1. Sn2HfS4Se2 in C2/m, two-dimensional (2D) nanosheet, 2-layer-thick film: BEEF-vdW conduction band minimum below the vacuum level 5.86 eV